First-principles data

* InSn2Sb (space group I-42d), (110) surface, 7.0 Å film: GGA-PBEsol surface energy σ 0.5 J/m^2
* Na3CoO2 (space group P42/mnm), Li substituting for Na (11-fold site), 1 in 24: r²SCAN net spin magnetization integrated over the cell 16 μ_B, largest single-site spin moment (m_max) 1.757 μ_B
* ZrS2I2 (space group C2/m), freestanding sheet, 1L nanosheet: rVV10 ΔHf -1.2 eV per atom
* Mg4PdAl (space group I422), (100) surface, 6.7 Å film: r²SCAN average distance from each atom to its closest neighbor 2.665 angstrom, film thickness (nucleus to nucleus) 5.113 angstrom, shortest interatomic distance 2.615 angstrom
* La3SbO7 (space group Cmcm), neutral oxygen self-interstitial, 44-atom cell, μi = μi(pure element): GGA-PBEsol formation energy 0.9 eV
* CoAl2S4 (space group I4_1/amd), arsenic at the sulfur position, site fraction 1/16: CAM-B3LYP (remark: not the ground state) computed widest gap in the density of states around EF 0.972 eV, computed occupied-unoccupied gap 0.000 eV, net spin magnetization integrated over the cell 11 μ_B, largest single-site spin moment (m_max) 2.567 μ_B
* Ca5Mg (space group P4/mmm), (110) facet, 11.1 Å thick layer: rMS-RPBEl (remark: doubtful) electronic DOS in a window of about ±0.2 eV centered on the Fermi energy 0.941 states/eV per atom
* MgLu2Ge2 (space group P4/mbm), (100) facet, 7.1 Å thick layer: optB88-vdW (remark: doubtful: it includes the strain energy of another functional's geometry) surface energy σ 1.4 J/m^2